DFT results

According to r2SCAN meta-GGA, LiMgGa in P-3m1, #164 has a spectral width of the hyperbolic region of 0.00 eV, a chroma √(a*² + b*²) of 2, a color coordinate L* of 89, a redness (a*) of -2, a CIELAB yellow-blue coordinate b* of 0.00 and a lowest plasma energy E_p over electric-field directions of 4.85 eV.

At the r2SCAN meta-GGA level, TbScS3 in Pnma, #62 shows a density of 4.67 g/cm3 and an energy relative to competing phases of 0 meV per atom.

According to r2SCAN meta-GGA, ZrNbS4 in P2/m has an E_f of -1.4 eV/atom.

According to r2SCAN meta-GGA, CaGa2P2 in P63/mmc, #194 has a frequency of the highest optical mode at q = 0 neglecting LO–TO splitting of 333 cm^-1, a position of the strongest IR band of 302 cm^-1, a strongest IR peak intensity normalized to the sum of all IR intensities of 62 %, an I_IR of the most intense line of 1646 km/mol per formula unit and a total IR intensity per unit volume of 25.18 km/mol per Å³.

At the r2SCAN meta-GGA level, Be2SiS4 in Pmn21 shows an E_f of -1.0 eV/atom.

According to r2SCAN meta-GGA, Ti4Rh3 in R-3, #148 has a density of 8.01 g/cm3, an energy relative to competing phases of 37 meV per atom, an E_coh of 5.72 eV/atom and a density of states at the Fermi level of 0.90 per eV per atom.

At the r2SCAN+rVV10 level, Mg2NbN3 in Cc shows a density of 4.86 g/cm3 and an E_coh of 5.41 eV/atom.

According to r2SCAN, of the electrons alone, at long wavelengths, Na2ThTi3O9 in P21/c, #14 has a RI of 2.368 and a n_max − n_min of 0.028.